Computed values

4H-SiC in P63mc, P on Si's site next to a vacancy of Si, on the hexagonal site of Si and the quasi-cubic site of Si, net spin 1 μB at charge -2 and 0 μB at charge -3 | r2SCAN meta-GGA (remark: such energies were too low in their lab check) | Franck-Condon photoionization energy for electron release from charge -3: 0.50 eV | vertical emission energy for recombination of a valence band hole with the defect in charge state -3: 2.11 eV
overall reaction RhH(PF3)4(g) + (1/2)O3(g) → Rh(s) + 4PF3(g) + (1/2)O2(g) + (1/2)H2O(g) | RPBE//rev-vdW-DF2 (remark: this method missed its lab check, putting depositions too far uphill) | reaction energy without zero-point or thermal corrections: -0.37 eV | Gibbs free energy of reaction at 200 °C and 1 bar partial pressure of each gas: -3.15 eV | Gibbs free energy of reaction at 300 °C and 1 bar partial pressure of each gas: -3.69 eV | Gibbs free energy of reaction at 400 °C and 1 bar partial pressure of each gas: -4.22 eV
hafnium monocarbide (HfC) in Fm-3m, vacancy-mediated migration of Pt, occupying the Hf lattice site, associated with a missing Hf atom | PBEsol on r2SCAN geometries (remark: not checked against measurements; an upper bound; activation energies built on it missed their lab check) | migration barrier in all three dimensions: 6.17 eV | highest saddle-point energy for solute jumps, relative to the most stable solute–vacancy pair: 4.89 eV
single O atom inserted into amorphous Ru80P20, single structural model, most stable position, neighboring ruthenium atoms at 1.97, 2.01, 2.01 and 2.04 Å, no zero-point correction | r2SCAN meta-GGA (remark: not checked against measurements; a learned potential made the glass) | ΔE_sol per atom from triplet O2(g) at the lowest-energy site: -0.56 eV